{"formula": "BaMo₂O₅(SeO₃)₂", "sg": "Cmc2₁, #36", "case": "mobile holes (h⁺)", "xc": "r2SCAN + SOC", "remark": "The holes are so heavy that they may hop rather than move in bands, which the calculation assumes", "300 K Seebeck coefficient when doped to 1e+18 carriers per cubic centimeter [μV/K]": 705, "300 K Seebeck coefficient when doped to 1e+19 carriers per cubic centimeter [μV/K]": 506, "300 K Seebeck coefficient when doped to 1e+20 carriers per cubic centimeter [μV/K]": 310, "300 K Seebeck coefficient when doped to 1e+21 carriers per cubic centimeter [μV/K]": 130}
{"formula": "Sc₄Se₅S", "sg": "C2/m, #12", "case": "n-type conduction", "xc": "HSE06 + SOC", "max. power factor/τ (T = 300 K) [×10¹⁰ W/(m K² s)]": 7.2, "max. power factor/τ (T = 600 K) [×10¹⁰ W/(m K² s)]": 14, "max. power factor/τ (T = 900 K) [×10¹⁰ W/(m K² s)]": 20}
{"formula": "MgCd₃Te₄", "sg": "P4̄3m, #215", "xc": "r2SCAN", "valence band edge slope dE_v/dT at 300 K with fixed lattice parameters [meV/K]": 0.22, "ZPR_v at fixed lattice constants [meV]": 29, "phonon-induced shift of the valence band top at T = 300 K in a fixed cell [meV]": 80}
{"formula": "SmMoO₄Cl", "sg": "C2/m, #12", "xc": "r2SCAN", "vibrational Helmholtz energy A_vib at 50 K [meV atom⁻¹]": 61, "vibrational Helmholtz energy A_vib at 100 K [meV atom⁻¹]": 58, "vibrational Helmholtz energy A_vib at 200 K [meV atom⁻¹]": 44, "vibrational Helmholtz energy A_vib at 298 K [meV atom⁻¹]": 22, "vibrational Helmholtz energy A_vib at 600 K [meV atom⁻¹]": -84, "vibrational Helmholtz energy A_vib at 1000 K [meV atom⁻¹]": -279}
{"formula": "Na2ZnSi3O8", "sg": "P21", "xc": "r2SCAN", "single-crystal elastic constant C44 [GPa]": 25.8, "single-crystal elastic constant C55 [GPa]": 33.5, "single-crystal elastic constant C66 [GPa]": 51.5, "single-crystal elastic constant C15 [GPa]": -8.0, "single-crystal elastic constant C25 [GPa]": -3.0, "single-crystal elastic constant C35 [GPa]": -5.4}
{"formula": "ZnGa₂Te₂Se₂", "sg": "C2, #5", "xc": "r2SCAN+rVV10 and r2SCAN", "electron polaron coupling constant α": 0.353, "polaron binding energy for electrons [meV]": 9.4, "e⁻ polaron eff. mass [m0]": 0.23, "Fröhlich polaron coupling constant for holes": 0.518, "h⁺ polaron binding energy [meV]": 14, "polaron-renormalized hole effective mass [m0]": 0.33}
{"formula": "Li3AlH6", "sg": "R-3", "case": "holes", "xc": "r2SCAN + SOC", "300 K Seebeck coefficient when doped to 1e+18 carriers per cubic centimeter [μV/K]": 670, "300 K Seebeck coefficient when doped to 1e+19 carriers per cubic centimeter [μV/K]": 472, "300 K Seebeck coefficient when doped to 1e+20 carriers per cubic centimeter [μV/K]": 276, "300 K Seebeck coefficient when doped to 1e+21 carriers per cubic centimeter [μV/K]": 101}
{"formula": "RhO(SO₄)", "sg": "C2/c, #15", "xc": "r2SCAN", "remark": "has imaginary modes; may be too low, without LO-TO splitting", "largest phonon frequency in the Brillouin zone [cm-1]": 1147}
{"formula": "C2H4AgN5O5", "sg": "Cc", "case": "electrons", "xc": "r2SCAN + SOC", "remark": "The electrons are so heavy that they may hop rather than move in bands, which the calculation assumes", "600 K Seebeck coefficient when doped to 1e+18 carriers per cubic centimeter [μV/K]": -821, "600 K Seebeck coefficient when doped to 1e+19 carriers per cubic centimeter [μV/K]": -623, "600 K Seebeck coefficient when doped to 1e+20 carriers per cubic centimeter [μV/K]": -424, "600 K Seebeck coefficient when doped to 1e+21 carriers per cubic centimeter [μV/K]": -225}
{"formula": "Sm₂Ta₂O₇Cl₂", "sg": "C2/m, #12", "xc": "HSE06", "electronic part of the relative permittivity (ε_el)": 4.26, "real part of the refractive index": 2.07, "birefringence Δn": 0.058, "below-bandgap Fresnel reflectance": 0.121, "α_e [Å³ per formula unit]": 23.4}
{"formula": "Ba2WO3F4", "sg": "Cc", "xc": "r2SCAN", "remark": "signs depend on the cell's orientation", "second harmonic generation (SHG) coefficient d33 [pm/V]": -1.94, "second harmonic generation (SHG) coefficient d32 [pm/V]": -1.15, "second harmonic generation (SHG) coefficient d13 [pm/V]": 0.63, "second harmonic generation (SHG) coefficient d11 [pm/V]": -0.53, "second harmonic generation (SHG) coefficient d31 [pm/V]": 0.44, "second harmonic generation (SHG) coefficient d12 [pm/V]": 0.23}
{"formula": "kesterite copper zinc tin sulfide", "case": "n-type conduction", "xc": "r2SCAN + SOC", "remark": "The undoped crystal's own electrons and holes change the coefficient by 10 μV/K or more up to 10¹⁸ per cm³ at 600 K and up to 10¹⁹ at 900 K, and the second set's often at heavier doping and lower temperature too. Those values hang on the gap, and on giving electrons and holes the same relaxation time. r2SCAN usually makes a gap too narrow. HSE06 gives these bands a gap of 1.32 eV", "(PF/τ)_max (300 K, abs(S) ≥ 100 μV/K) [×10¹⁰ W/(m K² s)]": 1.3, "(PF/τ)_max (600 K, abs(S) ≥ 100 μV/K) [×10¹⁰ W/(m K² s)]": 4.1, "(PF/τ)_max (900 K, abs(S) ≥ 100 μV/K) [×10¹⁰ W/(m K² s)]": 23}
{"formula": "MgHgZn₂S₄", "sg": "I4̄2m, #121", "case": "mobile holes (h⁺)", "xc": "r2SCAN + SOC", "300 K Seebeck coefficient when doped to 1e+18 carriers per cubic centimeter [μV/K]": 590, "300 K Seebeck coefficient when doped to 1e+19 carriers per cubic centimeter [μV/K]": 394, "300 K Seebeck coefficient when doped to 1e+20 carriers per cubic centimeter [μV/K]": 211, "300 K Seebeck coefficient when doped to 1e+21 carriers per cubic centimeter [μV/K]": 83}
{"formula": "2H-copper(I) gallium oxide", "sg": "P6₃/mmc, #194", "xc": "r2SCAN", "explicit (electron-phonon) part of the temperature derivative of the energy gap at 300 K [meV/K]": -0.30, "band gap ZPR at fixed lattice parameters [meV]": -223, "phonon-induced band gap shift at 300 K (fixed lattice, including zero-point motion) [meV]": -279}
{"formula": "Na5GaGe2", "sg": "P21/m", "xc": "HSE06 + SOC", "σ/τ (undoped, 300 K) [×10¹⁸ per Ω m s]": 0.0013, "σ/τ (undoped, 600 K) [×10¹⁸ per Ω m s]": 0.14, "σ/τ (undoped, 900 K) [×10¹⁸ per Ω m s]": 0.83}
{"formula": "SrCa₄Te₅", "sg": "I4/mmm, #139", "case": "mobile holes (h⁺)", "xc": "r2SCAN + SOC", "max. power factor/τ (T = 300 K) [×10¹⁰ W/(m K² s)]": 5.0, "max. power factor/τ (T = 600 K) [×10¹⁰ W/(m K² s)]": 12, "max. power factor/τ (T = 900 K) [×10¹⁰ W/(m K² s)]": 20}
{"formula": "α-silver antimony disulfide", "sg": "C2/c, #15", "xc": "r2SCAN", "average second-order on-site IFC of Ag atoms [N/m]": 57, "average second-order on-site IFC of Sb atoms [N/m]": 139, "average second-order on-site IFC of S atoms [N/m]": 109}
{"formula": "Zn₅Te₄Se", "sg": "P3m1, #156", "xc": "HSE06 + SOC", "conductivity-to-relaxation-time ratio (undoped, a direction, 600 K) [×10¹⁸ per Ω m s]": 2e-05, "conductivity-to-relaxation-time ratio (undoped, a direction, 900 K) [×10¹⁸ per Ω m s]": 0.0018}
{"formula": "Sr2HfS4", "sg": "Pbam", "case": "electrons", "xc": "r2SCAN + SOC", "600 K Seebeck coefficient when doped to 1e+18 carriers per cubic centimeter [μV/K]": -604, "600 K Seebeck coefficient when doped to 1e+19 carriers per cubic centimeter [μV/K]": -407, "600 K Seebeck coefficient when doped to 1e+20 carriers per cubic centimeter [μV/K]": -222, "600 K Seebeck coefficient when doped to 1e+21 carriers per cubic centimeter [μV/K]": -74}
{"formula": "4H-carborundum", "xc": "r2SCAN", "powder SHG coefficient [pm/V]": 5.79, "largest nonlinear optical coefficient d with fundamental and second harmonic polarised in the same direction [pm/V]": 8.91, "Miller δ [pm/V]": 0.033}
{"formula": "B2 ScIr", "sg": "Pm3̄m, #221", "xc": "PBEsol + SOC", "ħω_max [meV]": 43}
{"formula": "InTi₄N₂S", "sg": "P6̄m2, #187", "xc": "r2SCAN", "ρ (I ∥ a) at 300 K [μΩ cm]": 28, "c-axis resistivity at 300 K [μΩ cm]": 55}
{"formula": "wurtzite MgS", "sg": "P63mc", "xc": "r2SCAN", "wavenumber ν̃ of the most intense IR line [cm-1]": 340, "intensity of the strongest IR band [km/mol]": 499, "total infrared absorption intensity [km/mol]": 768, "highest infrared-active longitudinal optical mode frequency [cm-1]": 436, "observed": "MgS (NaCl type, Fm-3m): zone-centre LO phonon 430 cm⁻¹"}
{"formula": "BaTm₂S₄", "sg": "Pnma, #62", "xc": "r2SCAN+rVV10", "remark": "4f levels left out", "computed electronic band gap [eV]": 2.04}